a bilayer of WSSe (Se-W-S from the bottom) on MoSSe (S-Mo-Se from the bottom) with its upper layer shifted 5/12 of the cell's long diagonal from AbA AcA stacking, sites lettered from the bottom, anions in capitals, strained to a common lattice, AbA BaB is at 1/3 by r2SCAN+rVV10 (remark: not checked against measurements) → energy relative to AbA BaB stacking 10.49 meV per unit cell, interlayer spacing between the facing atomic planes 3.357 Å, electrostatic potential step (vacuum above minus below) 54.0 mV
bilayer of WSSe (S-W-Se from the bottom) on WSSe (Se-W-S from the bottom) in AbA AcA stacking, registry given bottom first, anions in caps by HSE06-D3(BJ) on r2SCAN+rVV10 geometries (remark: not checked against measurements; sensitive to the layer spacing, which this method didn't relax) → energy relative to AbA BaB stacking 123.72 meV per unit cell
monolayer WSSe (S-W-Se from bottom to top) on monolayer MoSe₂ with AbA CbC stacking, stacking order: bottom → top, anions: uppercase, in-plane lattices: strained to match by HSE06-D3(BJ) on r2SCAN+rVV10 geometries (remark: not checked against measurements; sensitive to the layer spacing, which this method didn't relax) → energy relative to AbA BaB stacking 20.16 meV per unit cell